First-principles data

cubic HfN [Fm-3m, No. 225], in shear on (110) along [1-10], other stresses relaxed
functional: r2SCAN
remark: past the first instability in r2SCAN
distance between the Hf-N neighbours that the load stretches most (at 10.5% shear strain): 2.405 Å
distance between the Hf-N neighbours that the load stretches most (at 14% shear strain): 2.465 Å
distance between the Hf-N neighbours that the load stretches most (at 16.2% shear strain): 2.506 Å
distance between the Hf-N neighbours that the load stretches most (at 17.5% shear strain): 2.530 Å
distance between the Hf-N neighbours that the load stretches most (at 19.2% shear strain): 2.564 Å
distance between the Hf-N neighbours that the load stretches most (at 21% shear strain): 2.597 Å